Computed values

PBEsol ΔSCF on HSE06 geometries predicts that a Si atom (bonded to 1 H at 1.46 Å, 1 O at 1.66 Å and 2 Si at 2.37 to 2.38 Å; bonded to the added H; 2.6 Å into the Si from the interface) at a regular Si-Si bond with added H and Cl (charge 0; 1.0 Å into the Si from the interface) in a stack of SiO2 on Si(001) (model 2) (remark: atoms' shifts narrowly missed their lab check; one small model of the interface; the frozen core made Si's shifts 12% too large in test molecules) has a Si 2p binding energy shift with respect to the average in the interior of defect-free silicon of 0.88 eV, a ΔE_init(Si 2p) relative to the mean binding energy inside the defect-free Si of 0.37 eV and a Si 2p XPS shift, screening part (ref. average peak position inside defect-free silicon) of 0.51 eV.